crystal, space group, method, result
KAuF₂, No. 140, r2SCAN+rVV10, calculated smallest valence-to-conduction band separation at the same k-point 2.35 eV
ScAl₂Si, No. 139, r2SCAN, formation energy from the elements -0.40 eV per atom